Compound, System, Theory, Remark, Segregation energy relative to a substitutional site in bulk Cu (negative = favorable segregation) [eV]
Si at the Cu Σ3 (112)[1-10] symmetric tilt GB (fcc), "Cu substitutional site, 2.5 Å off the boundary plane, 1 solute/0.63 nm²", r²SCAN, this method missed its lab check, -0.03